Computed values

crystal; method; remark; log10(k_obs/s⁻¹) under pseudo-first-order conditions, 100 Pa co-reactant, 200 °C; log10(k_obs/s⁻¹) under pseudo-first-order conditions, 100 Pa co-reactant, 300 °C; log10(k_obs/s⁻¹) under pseudo-first-order conditions, 100 Pa co-reactant, 400 °C
gas-phase reaction RuCp(allyl)(CO) + H2 → Ru(allyl)H(CO) + CpH; transition-state theory on CCSD(T)//PBE0-D3(BJ); "not checked against measurements; the saddle lies below the separated products; oxidative addition wasn't searched"; -17.9; -14.0; -11.2